formula & space group & system & method & remark & result & lab value \\
\hline
Ni$_8$PtCo$_4$ & C2/m & (100) slab, slab thickness = 7.8 Å & HSE06 hybrid DFT & doubtful: it includes the strain energy of another functional's geometry & specific surface energy 1.76 J/m^2 & - \\
Cd$_3$Mg$_2$Se$_2$Te$_3$ & Imm2 & - & HSE06 hybrid DFT & - & enthalpy of formation -0.85 eV atom⁻¹ & - \\
ZnBaOS & P3m1 & N substituting for O, 1 out of 9 & HSE06 hybrid DFT & doubtful: it includes the strain energy of another functional's geometry & substitution energy E$_{sub}$ 5.61 eV & - \\
Pb$_2$Pd & I4/mcm & - & DFT-LDA & - & enthalpy of formation -0.23 eV atom⁻¹ & - \\
CsH$_2$N & P1 & O substituting for N, 1 out of 8 & BLYP & - & calculated largest gap near E$_F$ 1.211 eV; calculated E$_{LUMO}$ − E$_{HOMO}$ 0.000 eV & - \\
MgCdZn4O6 & P3 & Li substituting for Zn (site 1 of 2), 1 in 12 & optB88-vdW & - & calculated largest gap near E$_F$ 1.265 eV; calculated E$_{LUMO}$ − E$_{HOMO}$ 0.000 eV & - \\
Ti$_2$ZrHfAs$_2$ & I4mm & (100) slab, slab thickness = 7.5 Å & HSE06 hybrid DFT & - & N(E) within ~0.2 eV of E$_F$ 0.704 states/eV per atom & - \\
Sn$_2$Ge$_3$SeTe$_4$ & R3m & (11$\bar{2}$0) slab, slab thickness = 4.3 Å & GGA-PBEsol & - & specific surface energy 0.28 J/m^2 & - \\
Ga$_3$Rh & P4$_2$/mnm & (100) slab, slab thickness = 16.2 Å & r2SCAN meta-GGA & - & N(E) within ~0.2 eV of E$_F$ 0.307 states/eV per atom & - \\
A15 Nb$_3$Ge & - & Rh substituting for Ge, 1 out of 8 & GGA-PBEsol & - & substitution energy E$_{sub}$ 0.08 eV & - \\
CaCuAl & I4/mmm & (100) surface, 4.3 Å film & optB86b-vdW & - & vacuum work function 3.24 eV & - \\
ordered PtS$_{0.75}$Se$_{1.25}$ & - & nanosheet & r2SCAN meta-GGA & - & length of lattice vector a 3.636 angstrom; length of lattice vector b 12.60 angstrom; height difference Δz between the highest and lowest atoms 2.827 angstrom & - \\
Sc$_3$Te$_4$ & Cmmm & Br substituting for Te (5-fold site), 1 out of 16 & r2SCAN+SOC & - & N(E) within ~0.4 eV of E$_F$ 0.451 states/eV per atom & - \\
Ir$_4$Zr$_3$HfSb$_4$ & P$\bar{4}$2m & - & r2SCAN meta-GGA & - & N(E) within ~0.4 eV of E$_F$ 0.239 states/eV per atom; modulus of rigidity (Hill average) 67.48 GPa; isotropic Young's modulus in the Voigt–Reuss–Hill (VRH) scheme 176.2 GPa; elastic stiffness c11 251.4 GPa; elastic stiffness c12 102.2 GPa; elastic stiffness c13 101.9 GPa & - \\
ordered CdS$_{0.625}$Te$_{0.375}$ & Cm & N substituting for S (site 5 of 5), 1 out of 10 & PET-OMat-S (machine-learned potential) & - & substitution energy E$_{sub}$ 3.29 eV & - \\
ordered AgTe$_{0.5}$S$_{0.5}$ & P1 & Zn substituting for Ag (site 3 of 4), 1 out of 16 & HSE06 hybrid DFT & doubtful: it relaxed to a cell whose proportions differ from the given one's by over 8% & calculated largest gap near E$_F$ 0.356 eV; calculated E$_{LUMO}$ − E$_{HOMO}$ 0.000 eV & - \\
Ga$_7$InTeSe$_7$ & P1 & neutral Se vacancy (site 5 of 7), supercell of 32 atoms & rev-vdW-DF2 & - & average outward relaxation of the first-neighbor shell around the defect -0.106 angstrom; maximum displacement of a host atom from its unrelaxed position 0.396 angstrom & - \\
Ga$_3$InV & R$\bar{3}$m & - & MACE-MPA-0 (machine-learned potential) & - & transverse sound velocity v$_t$ of the polycrystalline aggregate 2.476 km/s; Θ$_D$ (elastic) 299.0 K & - \\
Ra2YOsO6 & Fm-3m & - & GGA-PBEsol & not the ground state; doubtful: the moment doesn't fit the electron count, so bands are partly filled on this k-mesh & N(E) within ~0.4 eV of E$_F$ 0.292 states/eV per atom; spin polarization P close to the Fermi level 38.46 %; maximum site-projected spin moment 1.372 μ_B & - \\
Y$_2$Ba$_2$Ge$_2$O & I4/mmm & (100) slab, slab thickness = 11.6 Å & HSE06 hybrid DFT & - & vacuum work function 2.85 eV & - \\
CdTi$_2$C MAX phase & - & neutral Cd vacancy, supercell of 32 atoms & SOGGA & - & N(E) within ~0.4 eV of E$_F$ 0.700 states/eV per atom & - \\
Pt2NiSi4 & R-3m & (10-11) surface, 9.7 Å film & WC & doubtful: it includes the strain energy of another functional's geometry & specific surface energy 1.22 J/m^2 & - \\
HfGeO$_4$ & P2$_1$2$_1$2 & (001) slab, slab thickness = 11.0 Å & HSE06 hybrid DFT & - & mean nearest-neighbour distance 1.897 angstrom; z$_{max}$ − z$_{min}$ of the slab's atomic positions 9.508 angstrom; closest atom–atom distance 1.847 angstrom & - \\
WPt3Ni & C2/c & - & BEEF-vdW & - & N(E) within ~0.2 eV of E$_F$ 0.836 states/eV per atom & - \\
alpha-Zn$_2$SiO$_4$ & - & - & HSE06 hybrid DFT & - & calculated largest gap near E$_F$ 4.833 eV; calculated E$_{LUMO}$ − E$_{HOMO}$ 4.833 eV & band gap 5.4 eV (willemite) \\
AlZn & P4/nmm & neutral Al vacancy, 32-atom simulation cell, Zn-rich chemical potentials & r2SCAN meta-GGA & - & energy of formation 0.64 eV & - \\
WAs2 & C2/m & Ru substituting for W, 1 in 12 & GGA-PBEsol & - & N(E) within ~0.4 eV of E$_F$ 0.386 states/eV per atom & - \\
Sn$_2$BaO$_3$ & Imma & (001) slab, slab thickness = 10.3 Å & LAK & doubtful: it includes the strain energy of another functional's geometry & specific surface energy 0.27 J/m^2 & - \\
Mg3Au2In & Pmc21 & - & TM & doubtful: it includes the strain energy of another functional's geometry & enthalpy of formation -0.35 eV atom⁻¹ & - \\
Sc3RhGa3Si2 & P-62m & (10-10) surface, 5.7 Å film & GGA-PBEsol & - & vacuum work function 3.66 eV & - \\
ordered NbS$_{0.5}$Se$_{1.5}$ & P$\bar{6}$m2 & neutral Se vacancy (site 1 of 3), supercell of 36 atoms & r2SCAN+D3(BJ) & - & N(E) within ~0.4 eV of E$_F$ 0.690 states/eV per atom & - \\
Ga$_4$TeSe$_2$S & Pm & - & rev-vdW-DF2 & - & enthalpy of formation -0.53 eV atom⁻¹ & - \\